Simulation summary

r2SCAN+rVV10 run on polar o-phase (Pca21) HfO2 (101) film with 8 layers of metal ions and vacuum on both sides, bulk P along [001], H2O surface density of 3 per 36 Å² on each of the two faces (remark: not checked against measurements; includes the effect of the field from its faces' net charge; it may have no barrier to the lower form; only metastable) finished: surface excess energy per unit area relative to the parent crystal and gaseous H2O at 0 K, averaged over both sides = 0.227 J/m2, energy above the monoclinic bulk (space group P21/c), with H2O referenced to the free molecule at 0 K = 109.2 meV per cation, ΔE above the lowest-energy configuration found for the same film = 66 meV per cation
r2SCAN+rVV10 run on polar o-phase (Pca21) ZrO2 (101) film with 8 layers of metal ions and vacuum on both sides, polar axis ∥ c, 1 O removed and 1 NH put in instead at each surface of a 37 Å² cell (remark: not checked against measurements; includes the effect of the field from its faces' net charge; it may have no barrier to the lower form; only metastable) finished: area-normalized excess energy ΔE/2A (average of both faces, relative to the crystal and free NH3 and H2O at 0 K) = 2.591 J/m2, relative energy ΔE with the bulk m-phase (P21/c) and isolated NH3 and H2O at 0 K as reference states = 784.5 meV per cation, energy of reaction of the bare film with NH3 to release H2O, per O replaced by NH (exothermic if negative) = 1.037 eV, ΔE above the lowest-energy configuration found for the same film = 53 meV per cation
one-shot HSE06 on r2SCAN+rVV10 orbitals and geometries run on a free-standing (001) film of 6 cation layers cut from polar orthorhombic (Pca21) Hf0.5Zr0.5O2, polar axis c, Hf and Zr in alternate planes, with 2 H2O taken up on each face per 26 Å² cell, faces named by its polarization as cut (remark: not checked against measurements; the film left that phase as it relaxed, and what it became depends on the search) finished: surface excess energy per unit area relative to the parent crystal and gaseous H2O at 0 K, averaged over both sides = -0.120 J/m2, energy above the monoclinic bulk (space group P21/c), with H2O referenced to the free molecule at 0 K = 33.8 meV per cation